HISS predicts that an O vacancy in the near-interface region of amorphous SiO2 on a single MoS2 layer (d = 6.1 Å from interface 1 into a-SiO2, local coordination 2 × Si) (remark: one site in one model; the same calculation in HSE06 missed its lab check) has a (+2/0) charge transition level above the VBM of monolayer MoS2 of 0.47 eV.